Computed values

r2SCAN+rVV10 predicts that Bi2ZnFeTe5 (space group P-1) has a cell volume per atom of 32.6 Å³ per atom. r2SCAN predicts that Mo3Ge2 (space group P-1) has a cell volume per atom of 15.6 Å³ per atom. r2SCAN predicts that Ba2CuInS4 (space group P2_1/c) has a cell volume per atom of 25.8 Å³ per atom. r2SCAN predicts that Nb3Ag5 (space group P4/mmm) has a cell volume per atom of 17.5 Å³ per atom.